Computed values

When a surface Y atom (bonded to 5 O, and to Cl of the adsorbate; 1.2 Å below the adsorbate-free surface's top heavy atom) beside reacted HfCl4 (split into Cl3Hf (on O and Y) and Cl (on Y)) on surface-hydroxylated bixbyite-structured Y2O3(111) bearing 3.1 bridge-bonded OH per nm² (coverage = 0.52/nm2) is calculated with PBEsol ΔSCF on r²SCAN+rVV10 geometries (remark: its lab check passed, but had no case like this; other products may be lower; less sure for a transition metal in a compound), the XPS chemical shift of Y 3d5/2 from the substrate component is 0.09 eV.